ZrSi2 [Cmcm, No. 63], C49 (axes c < a < b), relaxed uniaxial tension in the [100] direction by DFT-r2SCAN => lowest vibrational frequency of a small supercell strained 7.5% in tension (rigid translations removed, imaginary shown as negative) 2.80 THz
TiO2 [P42/mnm, No. 136], rutile-type lattice, shear plane (110), shear direction [001], with relaxation of all other stresses by DFT-r2SCAN (remark: past the first instability in r2SCAN) => lowest phonon frequency at 3.5% shear strain (small-supercell wavevectors, translational modes excluded, negative if imaginary) -1.76 THz, lowest phonon frequency at 7% shear strain (small-supercell wavevectors, translational modes excluded, negative if imaginary) -4.32 THz, lowest phonon frequency at 14% shear strain (small-supercell wavevectors, translational modes excluded, negative if imaginary) -7.81 THz, lowest phonon frequency at 21% shear strain (small-supercell wavevectors, translational modes excluded, negative if imaginary) -10.70 THz
BeSe [F-43m, No. 216], pure shear stress on the (111) plane in the [11-2] direction by DFT-r2SCAN => lowest phonon frequency at 42% shear strain (small-supercell wavevectors, translational modes excluded, negative if imaginary) 2.83 THz
WC [P-6m2, No. 187], WC-type phase, stretched in the [2-1-13] direction under uniaxial stress conditions by DFT-r2SCAN => lowest vibrational frequency of a small supercell strained 10% in tension (rigid translations removed, imaginary shown as negative) 3.79 THz, lowest vibrational frequency of a small supercell strained 12.5% in tension (rigid translations removed, imaginary shown as negative) 2.56 THz
BeTe [F-43m], in tension along [110], other stresses relaxed by DFT-r2SCAN => lowest vibrational frequency of a small supercell strained 20% in tension (rigid translations removed, imaginary shown as negative) 2.03 THz
AuSn [P63/mmc, No. 194], NiAs structure, sheared on the (0001) plane in the [2-1-10] direction, all other stresses zero by DFT-r2SCAN (remark: past the first instability in r2SCAN) => lowest phonon frequency at 17.5% shear strain (small-supercell wavevectors, translational modes excluded, negative if imaginary) -0.34 THz, lowest phonon frequency at 21% shear strain (small-supercell wavevectors, translational modes excluded, negative if imaginary) -0.92 THz
PdSi [Pnma], MnP-type structure, axes b < a < c, in shear on (001) along [010], other stresses relaxed by DFT-r2SCAN (remark: the structure may change to another form before the highest stress) => lowest phonon frequency at 14% shear strain (small-supercell wavevectors, translational modes excluded, negative if imaginary) 1.21 THz
Ag3Sn [Pmmn, No. 59], D0ₐ-type (b < c < a), uniaxial tensile stress along [100] by DFT-r2SCAN => lowest vibrational frequency of a small supercell strained 8.8% in tension (rigid translations removed, imaginary shown as negative) 0.98 THz